First-principles data

Formula & Space group & System & Theory & Result \\
\hline
Hg2STe & R3m & +1.5% uniaxial strain along [11-20], other dimensions held & LDA & mean nearest-neighbour (NN) spacing 2.595 Å; min. Hg–1NN distance 2.512 Å; longest Hg–X distance (X = first-shell neighbor) 2.786 Å \\
Ti₃SiO₈ & No. 12 & +1.6% biaxial strain in the (001) plane & rigid-ion Morse (force field) & strain energy E_s 6.858 meV/atom; mean in-plane stress (negative in compression) 6.760 GPa \\
Ge₅SiP₆ & No. 8 & -1.2% uniaxial strain along [100] & PBE+D3(BJ) & calculated E_g^dir 0.389 eV \\
Ga8PAs7 & Pm & - & HSE06 & calculated bandgap 1.19 eV \\